r²SCAN predicts that ThOsTa2O3 in Cmme has a computed Eg of 0.00 eV.